First-principles data

| Compound | Symmetry | Case | Functional | E_surf [J/m²] |
|---|---|---|---|---|
| Si3C | P-4m2 | (101) surface | DFT (r2SCAN) | 0.8 |
| Zn16Si16Sb31N | C2, monoclinic | (11-1) facet | DFT (r2SCAN) | 0.6 |
| antiperovskite Sr3PbO | Pm-3m | (211) surface | DFT (r2SCAN) | 0.8 |
| Ba2Pd7 | R-3m, rhombohedral | (0001) facet | DFT (r2SCAN) | 0.8 |
| B11 ZrAg | - | (001) facet | DFT (r2SCAN) | 1.3 |
| GeC6P2H18Cl4 | P21/c, monoclinic | (011) facet | r2SCAN+rVV10 | 0.1 |
| L12 ScPt3 | Pm-3m, cubic | (211) facet | DFT (r2SCAN) | 2.2 |
| Sc5Ge2 | C2/c | (11-3) surface | DFT (r2SCAN) | 1.4 |
| Hg2Sb2O7 | Fd-3m | (331) surface | DFT-PBEsol | 1.3 |
| YCu2 | Imma, orthorhombic | (112) facet | DFT (r2SCAN) | 1.4 |
| Mg4ZnS5 | I-4 | (312) surface | DFT (r2SCAN) | 0.7 |
| InB3O6 | R3, rhombohedral | (12-32) facet | DFT (r2SCAN) | 0.7 |
| trirutile magnesium tantalate | - | (110) facet | DFT (r2SCAN) | 1.1 |
| Ti2Ni2Ga | P42/mnm | (101) surface, no spin | DFT (r2SCAN) | 1.9 |
| Au2Ga | Cmc21 | (150) surface | DFT (r2SCAN) | 0.7 |
| GaTi8Nb8Sb7O48 | P1, triclinic | (110) facet | DFT (r2SCAN) | 0.9 |